Computed values

formula; space group; case; functional; remark; trap level Et − Ev (+1/+2) [eV]; trap depth Ec − Et (+1/+2) [eV]; trap level Et − Ev (0/+1) [eV]; trap depth Ec − Et (0/+1) [eV]
Si2(CN2)N2; Aea2; point defect Zr_{C}; r2SCAN with HSE06 band edges; further charges may be stable; 0.43; 5.35; 1.90; 3.88